## MnTaGaC [P-3m1, No. 164]
rev-vdW-DF2 results
remark: doubtful: it includes the strain energy of another functional's geometry
E_f: -0.3 eV/atom

## Ca2La2Ru [P4/mmm, No. 123]
optB88-vdW results
E_f: -0.1 eV/atom

## EuAgSn3 [I4mm, No. 107]
PET-OMat-S (machine-learned potential) results
E_f: -0.3 eV/atom

## In2Al4P5As [P3m1, No. 156]
r²SCAN+D3(BJ) results
E_f: -0.6 eV/atom

## TiCuZnGe [Pmmm]
HSE06 results
E_f: -0.3 eV/atom

## NbPtAg4 [F-43m, No. 216]
r2SCAN results
E_f: 0.3 eV/atom

## NbTiSi [I4/mmm, No. 139]
r2SCAN results
E_f: -0.7 eV/atom

## Be5STe4 [R3m, No. 160]
HSE06 results
E_f: -0.6 eV/atom

## W2GeSi3 [P4/nmm, No. 129]
PBEsol results
E_f: -0.3 eV/atom

## Cu2AuBiSe4 [I-42m, No. 121]
PBEsol results
E_f: -0.1 eV/atom

## SbS2 [C2/m]
LDA results
remark: doubtful: it includes the strain energy of another functional's geometry
E_f: -0.3 eV/atom

## GeSi4C4Sn [P3m1, No. 156]
HSE06 results
E_f: 0.3 eV/atom

## CsNaMoCl6 [P312, No. 149]
SevenNet-0 (machine-learned potential) results
remark: doubtful: it relaxed to a cell whose proportions differ from the given one's by over 8%
E_f: -1.5 eV/atom

## MgZn3Se2Te2 [P3m1]
SevenNet-0 (machine-learned potential) results
E_f: -0.7 eV/atom

## PNO2Br6 [C2/m, No. 12]
rVV10 results
E_f: -0.3 eV/atom

## Ba2S3 [P-1, No. 2]
TM results
E_f: -1.7 eV/atom

## SiP [R-3m, No. 166]
LDA results
remark: doubtful: it includes the strain energy of another functional's geometry
E_f: -0.1 eV/atom
lab value: SiP (Cmc21): formation enthalpy -15 kcal/mol, or -0.325 eV/atom

## Fe2CoMn3 [P2/m, No. 10]
PET-OMat-S (machine-learned potential) results
remark: not the ground state
E_f: 0.0 eV/atom

## YPdAg4 [F-43m, No. 216]
optB86b-vdW results
E_f: -0.2 eV/atom

## Pb2CuO4 [I4/mmm, No. 139]
MACE-MPA-0 (machine-learned potential) results
E_f: -0.9 eV/atom

## TiPtZn [P4mm, No. 99]
HSE06 results
E_f: -0.7 eV/atom

## PbF3 [Fm-3m]
r2SCAN results
E_f: -2.3 eV/atom

## K2MgTiTe4 [I-42m, No. 121]
WC results
E_f: -0.8 eV/atom

## HfPt2Ga [P63/mmc, No. 194]
r²SCAN+SOC results
E_f: -1.1 eV/atom